DFT results

According to r2SCAN+SOC, Al3Cu in P2_1/m, monoclinic has a cell volume per atom of 15 A^3/atom.

According to PET-OMAD-S (machine-learned potential), HfTa2AlC4 in Pmmm has a cell volume per atom of 11 A^3/atom.

At the DFT (LDA) level, AgHS in Aem2 (remark: doubtful: it relaxed to a cell whose proportions differ from the given one's by over 8%) shows a cell volume per atom of 17 A^3/atom.

At the MACE-MPA-0 (machine-learned potential) level, strontium aluminum niobate in Fm-3m, cubic (+2% biaxial strain parallel to (001)) shows a cell volume per atom of 13 A^3/atom.